clean Ge(001)-2×1, reaction SiH4(g) → SiH3* + H* (dissociative adsorption; SiH3 goes to the P atom and H to the Ge atom) at the two atoms of one dimer (bare Ge and bare P), 2.56 nm² cell | transition-state theory on rev-vdW-DF2//r2SCAN+rVV10 (remark: r2SCAN+rVV10 missed its lab check on barriers) | log10(rate/s⁻¹) per free site from the gas at 1 Torr, 300 °C 0.3 | log10(rate/s⁻¹) per free site from the gas at 1 Torr, 400 °C 0.7 | log10(rate/s⁻¹) per free site from the gas at 1 Torr, 500 °C 0.9 | log10(k/s⁻¹) from the adsorbed state at 300 °C 7.5 | log10(k/s⁻¹) from the adsorbed state at 400 °C 8.1 | log10(k/s⁻¹) from the adsorbed state at 500 °C 8.6
an isolated pair of neutral Mg and Ir atoms, lowest electronic state found, spin-unrestricted | scalar-relativistic PBE0 (remark: unlike r2SCAN's) | net number of unpaired electrons at 2.2 Å 1